Task: estimate the ωB97M-V/SMD//B3LYP-D4 result for the intermediate in the aqueous cleavage of the Si-C bond of Si(OH)3-CH3 (a cluster model of a low-k organosilicate) by F⁻ (2 further explicit waters, etchant at 1 mol/L, associative path; at this point: adduct).
Answer: Si-C Wiberg bond order (bond to the leaving group) 0.75, intrinsic atomic orbital charge on the central Si 1.82 e, intrinsic atomic orbital charge on the leaving C -0.93 e and Si-F Wiberg bond order (new bond) 0.43

Task: estimate the ωB97M-V/SMD//B3LYP-D4 result for the intermediate in the aqueous oxidation of the Si-C bond of Si(OSiH3)(OH)2-CH3 (a cluster model of a low-k organosilicate) by H2O2 with F⁻ (3 further explicit waters, etchant at 1 mol/L, its parts already together, multistep oxidation; at this point: adduct).
Answer: Si-C Wiberg bond order (bond to the leaving group) 0.76, intrinsic atomic orbital charge on the central Si 1.76 e and intrinsic atomic orbital charge on the leaving C -0.91 e

Task: estimate the ωB97M-V/SMD//B3LYP-D4 result for the first transition state in the aqueous cleavage of the Si-C bond of Si(OH)3-CH2SiH3 (a cluster model of SiC or SiCO) by HF (6 further explicit waters, etchant at 1 mol/L, dissociative path; at this point: H transfer).
Answer: Si-C Wiberg bond order (bond to the leaving group) 0.51, intrinsic atomic orbital charge on the central Si 1.90 e and intrinsic atomic orbital charge on the leaving C -1.13 e